Calculated properties

At the rev-vdW-DF2 level, the reaction WCl₆(g) + 2 NH₃(g) → W(s) + N₂(g) + 6 HCl(g) (remark: this method missed its lab check, putting depositions too far uphill) shows an electronic energy change of the reaction, ΔE of 2.96 eV, a thermodynamic driving force as ΔG of reaction at 200 °C, each gas at 1 bar of -0.32 eV, a thermodynamic driving force as ΔG of reaction at 300 °C, each gas at 1 bar of -0.87 eV and a thermodynamic driving force as ΔG of reaction at 400 °C, each gas at 1 bar of -1.43 eV.

At the r2SCAN+rVV10//rev-vdW-DF2 level, the reaction Ti(C₆H₆)₂(g) + 2 SiHCl₃(g) → TiSi(s) + 2 C₆H₆(g) + SiCl₄(g) + 2 HCl(g) (remark: this method missed its lab check, putting depositions too far uphill) shows an electronic energy change of the reaction, ΔE of 0.14 eV, a thermodynamic driving force as ΔG of reaction at 200 °C, each gas at 1 bar of -1.01 eV, a thermodynamic driving force as ΔG of reaction at 300 °C, each gas at 1 bar of -1.25 eV and a thermodynamic driving force as ΔG of reaction at 400 °C, each gas at 1 bar of -1.49 eV.

According to rev-vdW-DF2, the reaction CoCp(CO)2(g) + 12 H2O(g) → Co(s) + 7 CO2(g) + 29/2 H2(g) (remark: this method missed its lab check, putting depositions too far uphill) has an electronic energy change of the reaction, ΔE of 4.13 eV, a thermodynamic driving force as ΔG of reaction at 200 °C, each gas at 1 bar of -2.45 eV, a thermodynamic driving force as ΔG of reaction at 300 °C, each gas at 1 bar of -3.30 eV and a thermodynamic driving force as ΔG of reaction at 400 °C, each gas at 1 bar of -4.19 eV.

According to optB88-vdW//rev-vdW-DF2, the reaction Ru(chd)(CO)3(g) + O3(g) → Ru(s) + C6H6(g) + 3 CO2(g) + H2(g) (chd: 1,3-cyclohexadiene) (remark: this method missed its lab check, putting depositions too far uphill) has an electronic energy change of the reaction, ΔE of -8.32 eV, a thermodynamic driving force as ΔG of reaction at 200 °C, each gas at 1 bar of -10.17 eV, a thermodynamic driving force as ΔG of reaction at 300 °C, each gas at 1 bar of -10.53 eV and a thermodynamic driving force as ΔG of reaction at 400 °C, each gas at 1 bar of -10.87 eV.

At the RPBE//rev-vdW-DF2 level, the heterogeneous reaction TiF₄(gas) + 4 SiCl₄(gas) + 8 H₂(gas) → TiSi₂(solid) + 2 SiF₂(gas) + 16 HCl(gas) (remark: this method missed its lab check, putting depositions too far uphill) shows an electronic energy change of the reaction, ΔE of 13.35 eV, a thermodynamic driving force as ΔG of reaction at 200 °C, each gas at 1 bar of 9.21 eV, a thermodynamic driving force as ΔG of reaction at 300 °C, each gas at 1 bar of 8.35 eV and a thermodynamic driving force as ΔG of reaction at 400 °C, each gas at 1 bar of 7.51 eV.

At the r2SCAN+rVV10//rev-vdW-DF2 level, the reaction Ru(EtCp)2(g) + Al(C2H5)3(g) → RuAl(s) + 11/6 EtCpH(g) + 7/2 C2H4(g) + 1/6 CH4(g) (EtCpH: 1-ethylcyclopentadiene) (remark: this method missed its lab check, putting depositions too far uphill) shows an electronic energy change of the reaction, ΔE of 1.74 eV, a thermodynamic driving force as ΔG of reaction at 200 °C, each gas at 1 bar of -1.03 eV, a thermodynamic driving force as ΔG of reaction at 300 °C, each gas at 1 bar of -1.55 eV and a thermodynamic driving force as ΔG of reaction at 400 °C, each gas at 1 bar of -2.07 eV.

According to optB88-vdW//rev-vdW-DF2, the reaction Zr(CH3O)(MeCp)2(CH3)(g) + 2 SiH3N(CH3)2(g) → ZrSi2(s) + MeCpH(g) + cyclo[C(CH2)CHCHCHCH](g) + 2 CH3NCH2(g) + 1/2 C2H4(g) + HCHO(g) + 5 H2(g) (MeCpH: 1-methylcyclopentadiene) (remark: this method missed its lab check, putting depositions too far uphill) has an electronic energy change of the reaction, ΔE of 7.53 eV, a thermodynamic driving force as ΔG of reaction at 200 °C, each gas at 1 bar of 1.95 eV, a thermodynamic driving force as ΔG of reaction at 300 °C, each gas at 1 bar of 0.97 eV and a thermodynamic driving force as ΔG of reaction at 400 °C, each gas at 1 bar of -0.01 eV.

According to r2SCAN+rVV10//rev-vdW-DF2, the reaction Ni(tmeda)Cl2(g) + HCHO(g) → Ni(s) + tmeda(g) + CO(g) + 2 HCl(g) (tmeda: tetramethylethylenediamine) (remark: this method missed its lab check, putting depositions too far uphill) has an electronic energy change of the reaction, ΔE of 1.87 eV, a thermodynamic driving force as ΔG of reaction at 200 °C, each gas at 1 bar of 0.11 eV, a thermodynamic driving force as ΔG of reaction at 300 °C, each gas at 1 bar of -0.20 eV and a thermodynamic driving force as ΔG of reaction at 400 °C, each gas at 1 bar of -0.51 eV.